At the GGA-PBEsol level, Co4Mn2SiGe (No. 123) shows a ΔH_mix relative to MnCo2Si (Fm-3m) and MnCo2Ge (Fm-3m) of 1.048 meV atom⁻¹.